At the MACE-MPA-0 (machine-learned potential) level, NbMo (space group R-3m, no. 166) shows a volume per atom of 17.2 Å^3/atom. According to DFT-PBEsol, PbSiP2 (space group P3m1, no. 156) (same cell size and shape as PbSiAs2) has an average nearest-neighbour interatomic distance of 2.439 Å and a P-site bond distance averaged over the first neighbor shell of 2.469 Å. According to DFT-PBE, PbSiCSn (space group P3m1) (on the lattice of GeSiCSn) has an average nearest-neighbour interatomic distance of 2.094 Å and an average Pb-site bond length (4 nearest neighbors) of 2.545 Å. At the HSE06@PBE level, GeSi5 (space group Imm2, no. 44) (+3.6% shear, axes [100] and [001]) shows a theoretical lowest direct bandgap of 1.654 eV. At the DFT-r2SCAN level, Fe3Ni2 (space group C2/m, no. 12) shows an average DOS within approximately ±0.2 eV of the Fermi level of 0.821 states/eV per atom, a spin polarization near EF of -66.51 % and a maximum spin magnetic moment on a single atom of 2.885 Bohr magnetons. Measurements on Fe0.6Ni0.4 (alloy, Fm-3m) find an ordered moment of 2.44 μB (polycrystal, for Fe, 298 K, disordered, neutron scattering). At the DFT-PBE level, LiNiAl2 (space group Fm-3m) (at 8 GPa) shows a lowest zone-centre optic mode frequency (negative when imaginary) of 246.4 cm⁻¹. According to rev-vdW-DF2, TiPbS2Se2 (space group P3m1) (+1.5% biaxial strain in the (0001) plane, other dimensions held) has an average nearest-neighbour interatomic distance of 2.627 Å, a shortest bond length from Ti to its first coordination sphere of 2.474 Å and a maximum distance from Ti to its first-shell neighbors of 2.639 Å. At the PBEsol+D3(BJ) level, GaBP2 (space group P-4m2) shows a lowest zone-centre optic mode frequency (negative when imaginary) of 159.8 cm⁻¹. According to DFT-PBE, LaYNi8B2 (space group P6/mmm) has a maximum spin magnetic moment on a single atom of 0.000 Bohr magnetons. According to PBE+D3(BJ), Pt3S2Se4 (space group C2/m) has a formation enthalpy of -0.40 eV/atom. At the optB88-vdW level, SrC2N2S2 (space group C2/c, no. 15) shows a theoretical VBM–CBM gap of 3.81 eV. According to rigid-ion Morse (force field), ordered Ba0.75Sr0.25O (space group Pm-3m, no. 221) (uniaxially strained by +1.5% along [001]) has an E_strain of 1.803 meV per atom and a uniaxial stress (tension positive) of 1.876 GPa.